We ran r2SCAN meta-GGA on Y2Au on InGaAs2(001) and found that its interface energy is -2.09 J/m².

When a RhBi2 contact to AlGaSb2(001) is calculated with r2SCAN meta-GGA, the interface energy is 0.66 J/m².

When an Er5Ga3 contact to AlGaN2(0001) is calculated with r2SCAN meta-GGA, the interface energy is -0.46 J/m².

When a RhTe contact to 3C-SiC(110) is calculated with r2SCAN meta-GGA, the interface energy is 1.44 J/m².

We ran r2SCAN meta-GGA on a PdSn4 contact to ZnO(000-1) and found that its interface energy is 0.84 J/m².

When a MoN contact to AlAs(110) is calculated with r2SCAN meta-GGA, the interface energy is 0.40 J/m².

We ran r2SCAN meta-GGA on a TaN contact to CdTe(001) and found that its interface energy is 0.68 J/m².

When Yb3Ge5 on AlN(000-1) is calculated with r2SCAN meta-GGA, the interface energy is 1.68 J/m².

We ran r2SCAN meta-GGA on YRh5 on Ge(111) and found that its interface energy is -1.38 J/m².

We ran r2SCAN meta-GGA on a Ho contact to GaN(0001) and found that its interface energy is -2.50 J/m².

We ran r2SCAN meta-GGA on a Lu3Si5 contact to N-terminated diamond(001) and found that its interface energy is 1.89 J/m².

We ran r2SCAN meta-GGA on a Bi contact to In2AsP(001) and found that its interface energy is 0.52 J/m².